DFT results

CH₃C(O)₂CHC(CH)O on Ru(101̄5); optB88-vdW//rev-vdW-DF2 (remark: the same calculation in rev-vdW-DF2 missed its lab check); formation energy taking CH₄(g), H₂O(g) and H₂(g) as reference states: 3.98 eV
self-trapped hole center in the peroxide configuration (q = +2) in a low-density (5.24 g/cm³) a-InGaZnO₄ model, localized within a few Å of an O site at the valence band maximum, originally coordinated by one Ga (1.81 Å) and two Zn (1.93, 1.95 Å), Fermi level at the CBM, referenced to the defect-free film; DD-PBE0 (remark: a learned potential made the glass; not checked against measurements, and a related check on crystals missed; one site in one model); E^f (q = +2): 5.12 eV
SiHI2 adsorbed on Ni/Si-terminated NiSi(111) precovered with 1.9 (Cp) per nm², 1.54 nm² cell; RPBE//rev-vdW-DF2 (remark: the same calculation in rev-vdW-DF2 missed its lab check on clean surfaces); formation energy taking HI(g), SiH₄(g) and H₂(g) as reference states: -1.71 eV
RhOCp adsorbed on Rh(211); r2SCAN+rVV10//rev-vdW-DF2 (remark: the same calculation in rev-vdW-DF2 missed its lab check; a bond is so stretched that an adsorbate may be little more than its pieces; the slab's lower magnetic state isn't used); formation energy relative to Rh(s), CH₄(g), H₂O(g) and H₂(g): 4.26 eV
MoO(C₆H₆) adsorbed on O-precovered Mo(110) with 10.7 O atoms per nm², in-plane cell area 1.12 nm²; optB88-vdW//rev-vdW-DF2 (remark: the same calculation in rev-vdW-DF2 missed its lab check on clean surfaces; the layer rearranges into a higher form than its reference, and a lower one may exist; the layer has a lower arrangement that the search missed); formation energy relative to Mo(s), CH₄(g), H₂O(g) and H₂(g): 4.28 eV
interstitial H near the interface of HfO2 on In-terminated InP(001), 0.1 Å into the amorphous HfO2 from interface 2, the lower cation-terminated (001) face of InP against HfO2, bonded to 1 O at charge +1, bonded to 1 O at charge -1, Fermi level at the VBM of InP, against H2 molecules; r2SCAN (remark: one site in one model; the H stays a proton, with its electrons on the stack's own atoms; not checked against measurements); defect formation energy E_f for q = 0: 0.31 eV
CCHCH(C)O adsorbed on Ir(211); optB88-vdW//rev-vdW-DF2 (remark: the same calculation in rev-vdW-DF2 missed its lab check); formation energy taking CH₄(g), H₂O(g) and H₂(g) as reference states: 4.75 eV
Si vacancy near the interface of SiO2 on 4H-SiC(11-20), 5.3 Å into the 4H-SiC from interface 2, at a site bonded to 4 C, Fermi level at the VBM of 4H-SiC, against Si; HISS (remark: one site in one model; not checked against measurements); defect formation energy E_f for q = -1: 9.90 eV; defect formation energy E_f for q = -2: 12.73 eV; defect formation energy E_f for q = -3: 16.02 eV; defect formation energy E_f for q = -4: 19.84 eV